Calculated properties

Task: estimate the r2SCAN result for the point defect V(Zn) (q = 0) in CsCl-type ScZn (32-atom cell).
Answer: density of states within about 0.4 eV of the Fermi level 0.802 states/eV per atom